Calculated properties

formula & case & theory & remark & result \\
\hline
an O vacancy with added 2 H near the interface of amorphous HfO2 on amorphous InGaZn4O7 & 6.7 Å into the amorphous InGaZn4O7 from interface 1 & TASK & one site in one model; shallow levels aren't counted; the passivant doesn't stay bonded at the defect; includes a wider rearrangement of the stack & q(EF = E_VBM), a-InGaZn4O7 4 e; stable defect charge for the Fermi level at the bottom of the conduction band of amorphous InGaZn4O7 2 e \\
P21/c monoclinic phase of Hf0.5Zr0.5O2 with Ga dopants at 6.25% of cation sites and charge-neutralizing O vacancies at 1.56% of sites & clamped to the polar phase's (111) plane at +3% biaxial strain, in its own lowest orientation, one quasi-random Hf15Zr15Ga2O63 cell & r2SCAN+rVV10 & - & mean qB(Ga) 1.99 e; mean qB(Hf) 2.72 e; mean qB(Zr) 2.68 e; mean qB(O) -1.35 e \\
Li and Si co-doped wurtzite AlN (12.5% and 25% of cation sites, respectively) & stress-free, one quasi-random Al30Si12Li6N48 cell, single domain & r2SCAN+rVV10 & - & clamped-ion piezoelectric stress constant e33 -0.42 C/m²; e33, ionic part 1.90 C/m²; C33 (clamped-ion) 494 GPa \\
ferroelectric orthorhombic (Pca2_1) Hf0.5Zr0.5O2(001) sandwiched between short-circuited Si-terminated WSi2(001) electrodes & 8 cation planes thick, ordered alloy, tetragonal WSi2 strained to fit the film, abrupt single-domain model, polarization counted from cubic fluorite, at the interface that the polarization points toward & r2SCAN+rVV10 & not checked against measurements; the film reconstructed here & areal density of Hf(film)–W(electrode) contacts 5.7 per nm²; length of the shortest contact between hafnium in the film and tungsten in the electrode 3.75 Å; mean interfacial bond length between film Hf and electrode W 3.90 Å \\